DFT results

Formula & Space group & Case & Functional & ΔE_f [eV atom⁻¹] & measured \\
\hline
hafnium iron germanide (HfFe2Ge2) & Pbcm, orthorhombic & - & r²SCAN & -0.28 & - \\
intermetallic Cs3Tl2In & I4/mmm, tetragonal & - & GGA-PBE & -0.13 & - \\
barium palladium phosphide (Ba8PdP) & C2/m, monoclinic & ISPIN = 1 & r²SCAN & -0.35 & - \\
foordite SnNb2O6 & - & - & GGA-PBE & -2.37 & - \\
strontium lutetium gallium oxide (Sr2LuGaO5) & Ima2, orthorhombic & - & GGA-PBEsol & -2.83 & - \\
Li2Co2(SO4)3 & C2, monoclinic & - & r²SCAN+U & -1.72 & - \\
manganese titanium oxide (MnTi2O4) & P41, tetragonal & - & r²SCAN+U+rVV10 & -2.86 & - \\
β-Co(OH)2 & - & - & r²SCAN+rVV10 & -1.08 & formation enthalpy = -541.8 kJ/mol (298 K) \\
lanthanum cobalt nickel boride (LaCo2Ni2B4) & P-4, tetragonal & - & r²SCAN & -0.37 & - \\
Mg4MnTe4S & I-4, tetragonal & - & r²SCAN+rVV10 & -1.03 & - \\
lithium manganese iron oxide (Li3Mn2Fe3O8) & R-3m, rhombohedral & - & r²SCAN+U & -1.92 & - \\
Li2Si2O5 & Ccc2, orthorhombic & - & r²SCAN & -2.83 & formation enthalpy = -602.5 kcal/mol (298 K, crystalline, from the elements) \\